Simulation summary

r²SCAN+rVV10 with HSE06 band edges run on cubic TiN (100) contact to hexagonal InN (11-20) (remark: this method failed a lab check: a barrier's change between two metals on one substrate) finished: n-type barrier height = -0.81 eV, p-type barrier height = 1.49 eV
r²SCAN with HSE06 band edges run on Mg2Er contact to AlGaN2 (000-1) (remark: this method failed its lab check; 4f levels left out) finished: n-type barrier height = 1.99 eV, p-type barrier height = 2.19 eV
r2SCAN run on LaC2 on Si(001) finished: interfacial energy = -0.01 J m⁻²
r²SCAN+rVV10 run on film of cubic CoAl (100) on rhombohedral Ni3Se2 (10-11) finished: ideal work of separation (W_sep) = 3.27 J m⁻², closest atomic contact across the interface = 2.19 Å, contact potential difference = -0.26 eV
r²SCAN+rVV10 run on P-4m2 AlInAs2(001) [zincblende (100)] on R3m GeTe(11-20) finished: ideal work of separation (W_sep) = 0.92 J m⁻², closest atomic contact across the interface = 2.42 Å, interface dipole = -0.68 eV
r²SCAN+rVV10 run on Pm-3m MgPd(110) on F-43m SiGe(110) (remark: this method failed a lab check: work of separation) finished: ideal work of separation (W_sep) = 2.39 J m⁻²
r²SCAN+rVV10 with HSE06 band edges run on F-43m SiGe(110) on P63/mmc WS2(0001) finished: valence-band edge of the film above that of the substrate = 0.29 eV, conduction-band edge of the film above that of the substrate = -0.21 eV
r2SCAN run on 4H-SiC channel with an amorphous PTaO5 dielectric (remark: a learned potential made the glass) finished: density of the insulating layer = 4.313 g/cm^3, insulator's high-frequency relative permittivity ε_∞ = 2.860
r²SCAN with HSE06 band edges run on crystalline Hf3TaN4/amorphous Al2O3 stack (remark: a learned potential made the glass; doubtful) finished: p-type barrier height = 3.455 eV
r2SCAN run on largely disordered CdTi/amorphous ZrO2 stack, interfacial oxygen 7 nm⁻² (remark: a learned potential made the glass) finished: separated-electrode WF = 4.709 eV
r²SCAN with HSE06 band edges run on NbGe2 contact to CdZnTe2 (110) (remark: this method failed a lab check: a barrier's change between two contacts on one III–V crystal; this method failed a lab check: a barrier's change between two nitrides or other such compounds on Si or Ge) finished: n-type barrier height = 0.67 eV, p-type barrier height = 0.81 eV
r²SCAN+rVV10 run on film of tetragonal MoSi2 (110) on tetragonal BaO2 (001) (remark: this method failed a lab check: work of separation) finished: ideal work of separation (W_sep) = 1.19 J m⁻²
r2SCAN run on Gd3Si5 on Si(111), with segregated Pt finished: interfacial energy = -0.45 J m⁻²
r²SCAN+rVV10 run on Pnnm NiSb2(010) on I-4 Cu2ZnSnS4(001) finished: closest atomic contact across the interface = 2.45 Å, interface dipole = -0.31 eV
r²SCAN+rVV10 with HSE06 band edges run on hexagonal NiAs (10-10) contact to cubic GaSb (110) (remark: this method failed a lab check: a barrier's change between two metals on one substrate) finished: n-type barrier height = 0.58 eV, p-type barrier height = 0.03 eV
a dielectric-dependent hybrid + spin-orbit coupling run on K0.5Na0.5TaO3–Sr0.5Pb0.5Zr0.5Ti0.5O3 heterointerface, coherently strained to (001)-oriented PbTiO3 finished: valence-band edge of the first layer above that of the second layer = -1.218 eV, calculated band gap of the first layer = 3.955 eV, calculated band gap of the second layer = 3.287 eV